Simulation summary

amorphous In-Ga-Zn oxide (In:Ga:Zn = 1:4:1), O atom (bonded to 3 Ga; 3.66 Å from the defect) at interstitial H (charge +1; as a hydroxyl; nearest metals Ga at 2.4 Å, Zn at 2.5 Å, Ga at 3.1 Å, Ga at 3.2 Å and Ga at 3.3 Å) by LAK on r2SCAN geometries (remark: such values missed their lab check; a learned potential made the glass; includes a lasting rearrangement of the glass) -> ¹⁷O C_Q 5.37 MHz
amorphous In-Zn oxide (In:Zn = 1:5), O atom (bonded to 2 In and 3 Zn; 3.71 Å from the defect) at an O vacancy holding two H (charge +2; as one H on metal and a hydroxyl; the missing O was bonded to 2 In and 2 Zn; nearest metals Zn at 1.8 Å, In at 2.4 Å, In at 2.4 Å, Zn at 2.8 Å and Zn at 3.6 Å) by HSE06 on r2SCAN geometries (remark: such values missed their lab check; a learned potential made the glass) -> ¹⁷O C_Q -1.45 MHz
amorphous Ga-Zn-O with Ga:Zn = 2:1, O atom (bonded to 3 Ga; 3.61 Å from the defect) at an O vacancy with two H 3.4 and 5.8 Å away (charge +2; as one H on metal and a hydroxyl; the missing O was bonded to 2 Ga and 1 Zn; the metals nearest to the vacant site are Ga at 1.7 Å, Ga at 2.0 Å, Zn at 2.2 Å, Ga at 3.3 Å and Zn at 3.4 Å) by LAK on r2SCAN geometries (remark: such values missed their lab check; a learned potential made the glass; includes a lasting rearrangement of the glass) -> ¹⁷O C_Q 4.31 MHz
amorphous In-Ga-O with In:Ga = 1:2, O atom (bonded to 1 In and 2 Ga; 2.43 Å from the defect) at interstitial H (charge -1; as a hydroxyl; nearest metals Ga at 2.4 Å, Ga at 2.6 Å, In at 2.7 Å, Ga at 2.9 Å and In at 2.9 Å) by LAK on r2SCAN geometries (remark: such values missed their lab check; a learned potential made the glass; metals trap two of the electrons, and in HSE06 such forms are almost never as stable as charge +1; includes a lasting rearrangement of the glass) -> ¹⁷O C_Q 4.02 MHz
amorphous In-Ga-O with In:Ga = 2:1, O atom (bonded to 3 Ga; 3.45 Å from the defect) at an O vacancy (charge +2; the missing O was bonded to 3 Ga; nearest metals Ga at 2.2 Å, Ga at 2.5 Å, Ga at 2.6 Å, Ga at 2.8 Å and Ga at 3.1 Å) by DFT-r2SCAN (remark: such values missed their lab check; a learned potential made the glass; the structure isn't a minimum in HSE06) -> ¹⁷O C_Q 6.67 MHz, electric-field-gradient (EFG) asymmetry η 0.01
amorphous Ga-Zn-O with Ga:Zn = 5:1, O atom (bonded to 3 Ga at 1.85 to 1.90 Å) (the lower in coupling of 2 such), sample 3, generated by quenching, no defect introduced by r2SCAN with semicore states (remark: such values missed their lab check; a learned potential made the glass) -> ¹⁷O C_Q 5.06 MHz
amorphous In-Ga oxide (In:Ga = 1:5), O atom (bonded to 3 Ga; 3.19 Å from the defect) at an O vacancy (charge +2; the missing O was bonded to 3 Ga; nearest metals Ga at 1.6 Å, Ga at 2.0 Å, Ga at 2.1 Å, In at 2.9 Å and Ga at 3.6 Å) by HSE06 on r2SCAN geometries (remark: such values missed their lab check; a learned potential made the glass) -> ¹⁷O C_Q 6.17 MHz
a-InGaZnO (In:Ga:Zn = 2:1:3), O atom (neighbours Zn at 1.92 Å (which has 4 O), Zn at 2.02 Å (4 O), In at 2.16 Å (5 O), Zn at 2.16 Å (4 O); 2.25 Å from the defect) at an O vacancy (charge 0; the missing O was bonded to 3 In and 1 Zn; nearest metals In at 1.9 Å, Zn at 2.3 Å, In at 2.4 Å, In at 2.5 Å and Zn at 2.8 Å) by DFT-r2SCAN (remark: such values missed their lab check; a learned potential made the glass; it may ionize in a larger cell) -> ¹⁷O C_Q 1.86 MHz, electric-field-gradient (EFG) asymmetry η 0.12
In2O3 in the amorphous phase, O atom (bonded to 4 In at 2.16 to 2.24 Å), sample 7, generated by quenching, no defect introduced by r2SCAN with semicore states (remark: such values missed their lab check; a learned potential made the glass) -> ¹⁷O C_Q 2.96 MHz
amorphous In-Zn-O with In:Zn = 1:2, O atom (neighbours Zn at 1.93 Å (which has 3 O), Zn at 1.96 Å (4 O), Zn at 1.98 Å (4 O), In at 2.25 Å (6 O); 2.52 Å from the defect) at interstitial H (charge -1; as H on metal; nearest metals Zn at 1.9 Å, In at 1.9 Å, Zn at 1.9 Å, Zn at 3.2 Å and Zn at 3.2 Å) by DFT-r2SCAN (remark: such values missed their lab check; a learned potential made the glass; usually not the lowest form at this charge; includes a lasting rearrangement of the glass) -> ¹⁷O C_Q -1.51 MHz, electric-field-gradient (EFG) asymmetry η 0.29
amorphous Ga-Zn-O with Ga:Zn = 1:5, O atom (bonded to 1 Ga and 3 Zn; 2.77 Å from the defect) at an O vacancy holding two H (charge +2; as one H on metal and a hydroxyl; the missing O was bonded to 2 Ga and 1 Zn; nearest metals Ga at 1.7 Å, Zn at 2.0 Å, Ga at 2.9 Å, Zn at 3.0 Å and Ga at 3.3 Å) by DFT-r2SCAN (remark: such values missed their lab check; a learned potential made the glass; the sign means little, as η is near 1) -> ¹⁷O C_Q -2.11 MHz, electric-field-gradient (EFG) asymmetry η 0.95
amorphous Ga-Zn-O with Ga:Zn = 1:2, O atom (bonded to 4 Zn; 2.94 Å from the defect) at an O vacancy (charge +2; the missing O was bonded to 1 Ga and 2 Zn; nearest metals Zn at 2.3 Å, Zn at 2.6 Å, Ga at 2.9 Å, Zn at 3.1 Å and Zn at 3.1 Å) by DFT-r2SCAN (remark: such values missed their lab check; a learned potential made the glass) -> ¹⁷O C_Q 1.33 MHz, electric-field-gradient (EFG) asymmetry η 0.83
amorphous In-Ga-O with In:Ga = 1:1, O atom (bonded to 2 In and 1 Ga at 1.85 to 2.09 Å), sample 8, generated by quenching, no defect introduced by r2SCAN with semicore states (remark: such values missed their lab check; a learned potential made the glass) -> ¹⁷O C_Q 5.02 MHz
non-crystalline InGaZnO4 formed by cooling at 3 kelvin per picosecond, O atom (bonded to 2 In, 1 Ga and 1 Zn; 2.73 Å from the defect) at an O vacancy holding two H (charge +2; as one H on metal and a hydroxyl; the missing O was bonded to 2 In and 2 Zn; nearest metals In at 2.1 Å, In at 2.1 Å, Zn at 2.2 Å, Zn at 2.5 Å and Ga at 3.4 Å) by DFT-r2SCAN (remark: such values missed their lab check; a learned potential made the glass) -> ¹⁷O C_Q -2.89 MHz, electric-field-gradient (EFG) asymmetry η 0.18
a-InGaZnO (In:Ga:Zn = 2:3:1), O atom (bonded to 1 In and 2 Ga at 1.88 to 2.15 Å), sample 8, generated by quenching, no defect introduced by LAK on r2SCAN geometries (remark: such values missed their lab check; a learned potential made the glass) -> ¹⁷O C_Q 5.09 MHz
amorphous In-Zn-O with In:Zn = 1:1, O atom (bonded to 1 In and 3 Zn; 3.20 Å from the defect) at an O vacancy with one H 3.4 Å away (charge -1; as H on metal; the missing O was bonded to 3 In and 1 Zn; the metals nearest to the vacant site are Zn at 1.6 Å, In at 1.9 Å, In at 1.9 Å, In at 2.8 Å and In at 3.4 Å) by DFT-r2SCAN (remark: such values missed their lab check; a learned potential made the glass; it may ionize in a larger cell; metals trap two of the electrons, and in HSE06 such forms are almost never as stable as charge +1) -> ¹⁷O C_Q 2.77 MHz, electric-field-gradient (EFG) asymmetry η 0.85
a-InGaZnO (In:Ga:Zn = 1:1:4), O atom (bonded to 1 In and 4 Zn; 3.12 Å from the defect) at an O vacancy with one H 3.8 Å away (charge -1; as H on metal; the missing O was bonded to 1 In, 1 Ga and 2 Zn; the metals nearest to the vacant site are Zn at 1.6 Å, In at 1.6 Å, Zn at 2.1 Å, Zn at 2.4 Å and Ga at 2.9 Å) by DFT-r2SCAN (remark: such values missed their lab check; a learned potential made the glass; it may ionize in a larger cell; metals trap two of the electrons, and in HSE06 such forms are almost never as stable as charge +1) -> ¹⁷O C_Q -2.50 MHz, electric-field-gradient (EFG) asymmetry η 0.26
amorphous In-Zn-O with In:Zn = 1:3, O atom (bonded to 1 In and 3 Zn; 3.04 Å from the defect) at interstitial H (charge -1; as H on metal; nearest metals Zn at 1.5 Å, Zn at 1.8 Å, Zn at 2.1 Å, Zn at 2.7 Å and Zn at 3.1 Å) by LAK on r2SCAN geometries (remark: such values missed their lab check; a learned potential made the glass; usually not the lowest form at this charge) -> ¹⁷O C_Q 2.78 MHz
amorphous In-Zn-O with In:Zn = 2:1, O atom (bonded to 3 In and 1 Zn at 2.18 to 2.28 Å), sample 5, generated by quenching, no defect introduced by r2SCAN with semicore states (remark: such values missed their lab check; a learned potential made the glass) -> ¹⁷O C_Q 2.77 MHz
a-InGaZnO (In:Ga:Zn = 2:1:1), O atom (bonded to 3 In and 1 Ga at 1.92 to 2.39 Å), sample 8, generated by quenching, no defect introduced by LAK on r2SCAN geometries (remark: such values missed their lab check; a learned potential made the glass) -> ¹⁷O C_Q 2.48 MHz
amorphous Ga-Zn-O with Ga:Zn = 1:1, O atom (bonded to 2 Ga and 1 Zn; 2.71 Å from the defect) at an O vacancy holding one H (charge -1; as H on metal; the missing O was bonded to 2 Ga and 1 Zn; nearest metals Ga at 1.2 Å, Ga at 1.7 Å, Zn at 2.7 Å, Ga at 3.5 Å and Zn at 3.6 Å) by LAK on r2SCAN geometries (remark: such values missed their lab check; a learned potential made the glass; metals trap two of the electrons) -> ¹⁷O C_Q 5.12 MHz
a-InGaZnO (In:Ga:Zn = 3:2:1), O atom (neighbours Ga at 1.89 Å (which has 4 O), Ga at 1.90 Å (3 O), In at 2.14 Å (5 O), In at 2.45 Å (6 O); 2.51 Å from the defect) at an O vacancy holding one H (charge +1; as H on metal; the missing O was bonded to 2 In and 2 Ga; nearest metals Ga at 1.8 Å, Ga at 2.1 Å, In at 2.5 Å, In at 2.6 Å and In at 3.6 Å) by LAK on r2SCAN geometries (remark: such values missed their lab check; a learned potential made the glass) -> ¹⁷O C_Q 3.79 MHz, electric-field-gradient (EFG) asymmetry η 0.53
amorphous In-Ga-Zn oxide (In:Ga:Zn = 2:1:2), O atom (bonded to 1 Ga and 3 Zn; 2.43 Å from the defect) at an O vacancy holding one H (charge -1; as H on metal; the missing O was bonded to 2 In and 2 Zn; nearest metals In at 2.0 Å, Zn at 2.0 Å, In at 2.1 Å, Zn at 2.3 Å and Ga at 3.4 Å) by HSE06 on r2SCAN geometries (remark: such values missed their lab check; a learned potential made the glass; it may ionize in a larger cell; metals trap two of the electrons, and in HSE06 such forms are almost never as stable as charge +1; the sign means little, as η is near 1) -> ¹⁷O C_Q -2.37 MHz
amorphous In-Ga-Zn oxide (In:Ga:Zn = 4:1:1), O atom (bonded to 2 In and 1 Ga; 3.64 Å from the defect) at an O vacancy with one H 2.5 Å away (charge -1; as H on metal; the missing O was bonded to 4 In; the metals nearest to the vacant site are In at 1.9 Å, In at 2.0 Å, In at 2.0 Å, In at 2.4 Å and In at 3.7 Å) by LAK on r2SCAN geometries (remark: such values missed their lab check; a learned potential made the glass; the structure isn't a minimum in HSE06; it may ionize in a larger cell; metals trap two of the electrons, and in HSE06 such forms are almost never as stable as charge +1; includes a lasting rearrangement of the glass) -> ¹⁷O C_Q 4.77 MHz
amorphous Ga2O3, O atom (bonded to 2 Ga; 1.68 Å from the defect) at interstitial H (charge -1; as a hydroxyl; nearest metals Ga at 2.5 Å, Ga at 2.5 Å, Ga at 2.7 Å, Ga at 3.2 Å and Ga at 3.2 Å) by DFT-r2SCAN (remark: such values missed their lab check; a learned potential made the glass; metals trap two of the electrons; the sign means little, as η is near 1) -> ¹⁷O C_Q -4.64 MHz, electric-field-gradient (EFG) asymmetry η 0.97